| formula | symmetry | functional | remark | formation energy per atom [eV/atom] |
|---|---|---|---|---|
| Al2GeSe | I-42d | DFT (LDA) | doubtful: it includes the strain energy of another functional's geometry | -0.3 |
| Zr2Ti2Mo3N7 | R3m | DFT-r2SCAN | - | -1.2 |
| In2GeO | I-42d | SevenNet-l3i5 (machine-learned potential) | - | -0.5 |
| Sc8Ru2ZnHg | I4/mmm | DFT-r2SCAN | doubtful: it includes the strain energy of another functional's geometry | -0.4 |
| AsGeLu4Se2 | P2/m, no. 10 | DFT-PBEsol | - | -1.5 |
| Mg3Pd4Sn2 intermetallic | P-3m1, no. 164 | PET-MAD-S 1.6 (machine-learned potential) | - | -0.6 |
| S5Se2TeZr4 | P3m1, no. 156 | rev-vdW-DF2 | - | -1.3 |
| Ca3In intermetallic | Cmcm, no. 63 | MACE-MPA-0 (machine-learned potential) | - | -0.3 |